Computed values

formula	symmetry	system	functional	remark	result
gas-phase abstraction Pt(MeCp)(CH3)3 + CF3 → Pt(cyclo[C(CH2)CHCHCHCH])(CH3)3 + CHF3	-	-	transition-state theory with Eckart tunneling on PW6B95-D3(BJ)//ωB97X-D3(BJ)	not checked against measurements	log₁₀ of the second-order rate constant (cm³ molecule⁻¹ s⁻¹) in the infinite-pressure limit at 100 °C -16.9; log₁₀ of the second-order rate constant (cm³ molecule⁻¹ s⁻¹) in the infinite-pressure limit at 200 °C -16.5; log₁₀ of the second-order rate constant (cm³ molecule⁻¹ s⁻¹) in the infinite-pressure limit at 300 °C -16.1; log₁₀ of the second-order rate constant (cm³ molecule⁻¹ s⁻¹) in the infinite-pressure limit at 400 °C -15.8
Si (elemental silicon)	-	S_Si-Bi_Si complex, trigonal C_3v center, charge q = +1	r2SCAN	-	S–Si separation averaged over 3 neighbours of the defect's sulfur atom (64-site supercell, single-k-point sampling) 2.299 Å; total spin moment m_spin 0 Bohr magnetons
wurtzite AlN with Mg on 12.5% of the cation sites and Ge on 12.5% of the cation sites	-	stress-free, one quasi-random Al36Mg6Ge6N48 cell, lowest unconstrained path found for polarization reversal in 48 formula units	r2SCAN+rVV10	not checked against measurements	polarisation switching barrier 81.4 meV per formula unit
fluorinated monoclinic HfO2(-111), with 18.3 F per nm²	-	ligand transfer F* + Al(CH3)3 → CH3* + AlF(CH3)2, which hands CH3 to a top Hf atom (originally bonded to 5 F and 3 O), 1.31 nm² cell	HSE06-D3(BJ)//r2SCAN+rVV10	r2SCAN+rVV10 missed its lab check on barriers; a higher saddle may lie on the way; a more strongly bound state lies off this path; the starting site has a lower form; the surface is metastable, as it has a lower form	highest overall barrier between any state and a later state, with the desorption step counted 1.66 eV
cubic zinc-blende ZnO with Zr substituted on 4.17% of the cation sites and 4.17% of the cation sites left vacant for charge compensation	-	no applied stress, one SQS realization with cell contents Zn44Zr2O48	HSE06 on r2SCAN+rVV10 geometries	not checked against measurements	VBM relative to wurtzite, aligned at the anions -0.02 eV; shift of the conduction band minimum from its wurtzite-phase value, referenced to the anions -0.12 eV
sinoite (disilicon dinitride oxide)	-	point defect Sb_Si, net magnetization 1 μB (q = -2), 0 μB (q = -3), metastable geometry for q = -3	HISS	one charge is never the lowest (negative U); the same atoms are lower as another defect; such barriers missed their lab check, and real ones can be far lower	classical electron capture barrier at charge -2 from the configuration coordinate diagram 0.01 eV; ΔEb for e⁻ capture (Marcus), initial charge state -2 0.00 eV
α-AlF3(01-12) at the hexacoordinated surface site	-	ligand transfer F* + Al(CH3)3 → CH3* + AlF(CH3)2, which hands CH3 to a top Al atom (originally bonded to 6 F; already with 1 CH3 in place of as many F), simulation cell with a 1.92 nm² cross-section parallel to the surface	r2SCAN+rVV10	not checked against measurements	E_ads before reaction (negative = bound) -1.88 eV
the gas-phase silylation SiH2I2 + SiHCl3 → SiH2ISiCl3 + HI	-	-	ωB97M-V//ωB97X-D3(BJ)	-	transmission coefficient κ (Eckart tunneling, highest TS, 100 °C) 1.5; transmission coefficient κ (Eckart tunneling, highest TS, 200 °C) 1.3; transmission coefficient κ (Eckart tunneling, highest TS, 300 °C) 1.2; transmission coefficient κ (Eckart tunneling, highest TS, 400 °C) 1.1
amorphous oxide with a metal composition of In:Ga:Zn = 10:1:1	-	O atom (of those within 4 Å) whose 1s level changes most at an O vacancy holding one H (charge -1; with two electrons trapped on metals)	LAK on r2SCAN geometries	such values missed their lab check; a learned potential made the glass; most sites may ionize in a larger cell; some sites aren't minima in HSE06; some sites include a lasting rearrangement of the glass; most sites are probably less stable than at charge +1	mean ¹⁷O abs(C_Q), 4 sites bonded to 3 In 4.32 MHz; average magnitude of C_Q = e²qQ/h for ¹⁷O over the 3 sites with a bonding environment of 3 In and 1 Zn 1.98 MHz; mean ¹⁷O abs(C_Q), 3 sites bonded to 4 In 2.45 MHz
bare (111)-oriented gold surface	-	surface Au atom (bonded to 9 Au, and to Cl of the adsorbate; level with the adsorbate-free surface's top heavy atom; one of 3 alike) beside the adsorbed product of the step SiH2Cl2 → SiH2Cl* + Cl*, coverage = 0.86/nm2	PBEsol ΔSCF on r2SCAN+rVV10 geometries	its lab check passed, but had no case like this; the real surface's full reconstruction is left out; the product may have lower forms	binding energy of the Au 4f7/2 photoemission line (zero at the Fermi level, calibrated using one measured line) 83.56 eV; Au 4f7/2 core-level shift with respect to the substrate line -0.38 eV
zinc-blende GaAs	F-43m	Ga on As's site next to a vacancy of As, net spin 1 μB at charge 0 and 0 μB at charge -1, in a metastable form at charge -1	HSE06	such values missed their lab check	free-to-bound emission linewidth at 0 K (electron capture in charge state 0) 0.13 eV; full width at half maximum of the emission band at 0 K for hole capture at charge -1 0.12 eV
antiparallel bilayer of GaSe-type AlS on GaS in AbbA AccA stacking	-	stacking listed bottom to top, anions in uppercase, layers strained to a common in-plane lattice constant	rev-vdW-DF2	not checked against measurements	energy referenced to the AbbA BaaB stacking configuration 59.98 meV per unit cell; interlayer spacing d (between the facing atomic planes) 3.723 Å; electrostatic potential difference (vacuum above minus vacuum below) 8.9 mV